Calculations on CaWO4 (I4_1/a) with r²SCAN+U yield an optical dielectric constant of 3.60, a frequency of the lowest Γ-point optical mode of 84 cm^-1 and a max. Gamma-point phonon frequency (incl. LO/TO splitting) of 924 cm^-1. Measurements on CaWO4 (I41/a) find an electronic permittivity of 3.75 (scheelite, along c).
Calculations on YTa7O19 (P-6c2) with DFT (r2SCAN) yield an optical dielectric constant of 5.06, a frequency of the lowest Γ-point optical mode of 42 cm^-1 and a max. Gamma-point phonon frequency (incl. LO/TO splitting) of 991 cm^-1.
With hybrid DFT (HSE06), we obtain for Bi2Si3O9 (P63/m) an optical dielectric constant of 3.20, a frequency of the lowest Γ-point optical mode of 63 cm^-1 and a max. Gamma-point phonon frequency (incl. LO/TO splitting) of 1107 cm^-1.
Calculations on NiZr(BO3)2 (R-3) with HSE06, on the structure from r²SCAN+U yield an optical dielectric constant of 3.62.
Calculations on zircon-type ScAsO4 (I41/amd) with hybrid DFT (HSE06) yield an optical dielectric constant of 3.57, a frequency of the lowest Γ-point optical mode of 109 cm^-1 and a max. Gamma-point phonon frequency (incl. LO/TO splitting) of 971 cm^-1.
With DFT (r2SCAN), we obtain for AgTa3O8 (Ibam) an optical dielectric constant of 5.79, a frequency of the lowest Γ-point optical mode of 54 cm^-1 and a max. Gamma-point phonon frequency (incl. LO/TO splitting) of 862 cm^-1.
Calculations on Ba8Sr7CaBi8In8O48 (P1) with B3LYP yield an optical dielectric constant of 4.77.
With DFT (r2SCAN), we obtain for Ruddlesden-Popper Ba2SnO4 (I4/mmm) an optical dielectric constant of 3.99, a frequency of the lowest Γ-point optical mode of 90 cm^-1 and a max. Gamma-point phonon frequency (incl. LO/TO splitting) of 662 cm^-1.